Calculated properties

Ba2Ir3O8 (space group C2/m), (110) surface, 16.7 Å film by SG4 -> density of states within about 0.2 eV of the Fermi level 0.546 states/eV per atom
Nb₂MoSe₆ (space group C2/m, #12) by r2SCAN (remark: doubtful: the k-mesh, or the interpolation on it, may be too coarse) -> density of states within about 0.2 eV of the Fermi level 0.285 states/eV per atom
Be2Hf (space group P6/mmm), (11-20) surface, 15.1 Å film by LDA -> density of states within about 0.2 eV of the Fermi level 0.828 states/eV per atom
Hf₅Ru₆Sn(0 0 1) surface (space group Immm, #71), 6.8 Å film by optB88-vdW -> density of states within about 0.2 eV of the Fermi level 0.747 states/eV per atom
Ba₂In₃Bi₂ (space group C2/m, #12) by r2SCAN -> density of states within about 0.2 eV of the Fermi level 0.429 states/eV per atom
RuCoCu₂Al₅ (space group Imm2, #44) by MS-PBEl -> density of states within about 0.2 eV of the Fermi level 0.461 states/eV per atom, spin polarisation near the Fermi level 17.08 %, largest spin moment on one atom 1.624 μB
Nb₂BAs(112̄0) surface (space group P6₃/mmc, #194), 8.4 Å film by HSE06 -> density of states within about 0.2 eV of the Fermi level 0.393 states/eV per atom
Ti₄Al(1 0 0) surface (space group Imma, #74), 8.8 Å film by rev-vdW-DF2 -> density of states within about 0.2 eV of the Fermi level 1.658 states/eV per atom
VW2Cr3 (space group P4/mmm) by HSE06 -> density of states within about 0.2 eV of the Fermi level 0.497 states/eV per atom
Sc₃SeS₂ (space group Immm, #71) by LDA (VWN) -> density of states within about 0.2 eV of the Fermi level 0.562 states/eV per atom
TaVW₄(1 1 0) surface (space group P4/mmm, #123), 4.4 Å film by HSE12+SOC -> density of states within about 0.2 eV of the Fermi level 0.745 states/eV per atom
Mg₂La₃In₄(1 1 0) surface (space group C2/m, #12), 9.0 Å film by LDA -> density of states within about 0.2 eV of the Fermi level 0.751 states/eV per atom